Formula & Symmetry & Case & Method & Result \\
\hline
ordered HgSe$_{0.5}$Te$_{0.5}$ & P$\bar{4}$m2 & -4.5% uniaxial strain parallel to [001] & GGA-PBE & lowest optical phonon frequency at Γ (imaginary shown as negative) 18.30 cm⁻¹ \\
TlVO3 & Pbcm & - & r²SCAN & lowest optical phonon frequency at Γ (imaginary shown as negative) 25.14 cm⁻¹ \\
ordered HgS$_{0.5}$Se$_{0.5}$ & Cm & - & Stillinger-Weber (force field) & lowest optical phonon frequency at Γ (imaginary shown as negative) 41.33 cm⁻¹ \\
Pt$_2$Ga$_3$Sn & R3m & - & PET-MAD-S 1.6 (machine-learned potential) & lowest optical phonon frequency at Γ (imaginary shown as negative) 41.68 cm⁻¹ \\
Ge$_3$C & P$\bar{4}$m2 & - & GFN1-xTB (tight binding) & lowest optical phonon frequency at Γ (imaginary shown as negative) 77.81 cm⁻¹ \\
AlSb & P4/mmm & - & LDA & lowest optical phonon frequency at Γ (imaginary shown as negative) 97.61 cm⁻¹ \\
ordered Ta$_{0.5}$Nb$_{0.5}$C & P$\bar{6}$m2 & - & r²SCAN & lowest optical phonon frequency at Γ (imaginary shown as negative) 204.3 cm⁻¹ \\
TiPtSi & F-43m & on the lattice of HfPtSi & GGA-PBEsol & lowest optical phonon frequency at Γ (imaginary shown as negative) 209.8 cm⁻¹; mean electronic dielectric constant ε$_∞$ 19.36; long-wavelength refractive index n$_∞$ averaged over polarisation directions 4.400; birefringence n$_∥$ − n$_⊥$ relative to the optic axis 0.000 \\
CaPbTi$_2$O$_6$ & P4mm & - & GGA-PBE & lowest optical phonon frequency at Γ (imaginary shown as negative) 90.12 cm⁻¹; mean electronic dielectric constant ε$_∞$ 5.512; long-wavelength refractive index n$_∞$ averaged over polarisation directions 2.348; birefringence n$_∥$ − n$_⊥$ relative to the optic axis -0.127 \\
alpha-LiAlO2 & R-3m & - & PBE+D3(BJ) & lowest optical phonon frequency at Γ (imaginary shown as negative) 276.3 cm⁻¹ \\
SnCdS$_2$ & P4/mmm & - & PET-MAD-S 1.6 (machine-learned potential) & lowest optical phonon frequency at Γ (imaginary shown as negative) -72.97 cm⁻¹ \\
RbLuSe$_2$ & R$\bar{3}$m & -3% uniaxial strain parallel to [0001] & SevenNet-0+D3(BJ) (machine-learned potential) & lowest optical phonon frequency at Γ (imaginary shown as negative) 68.50 cm⁻¹ \\